formula	case	theory	remark	result
a-Si2N2O	one N2 molecule, in the bottleneck ring (8 Si, 6 N, 2 O) of one supercell, centered 1.54 Å from the nearest atom of the undistorted network, nearest contact 2.27 Å (N···O)	r²SCAN+rVV10	not checked against measurements; a learned potential made the glass; for the intact gas, which may also react with the glass	permeation barrier (highest point on the lowest-barrier path through the glass, relative to the free gas) 4.39 eV; diffusion barrier (highest point on the lowest-barrier path through the glass, relative to the lowest-energy site) 3.81 eV; ZPE correction to the permeation barrier 0.07 eV
OSG network (SiCOH) of composition Si32C16O48H32 whose bridging units are 25% CH2	one Xe atom, at the bottleneck of one simulation cell, in a ring of 8 Si, 1 C and 7 O atoms, centered 1.81 Å from the nearest atom of the unperturbed glass, shortest contact Xe–H 2.71 Å	rev-vdW-DF2 on r²SCAN+rVV10 geometries	not checked against measurements; the glass is a bond-switching model	permeation barrier (highest point on the lowest-barrier path through the glass, relative to the free gas) 1.31 eV; diffusion barrier (highest point on the lowest-barrier path through the glass, relative to the lowest-energy site) 1.67 eV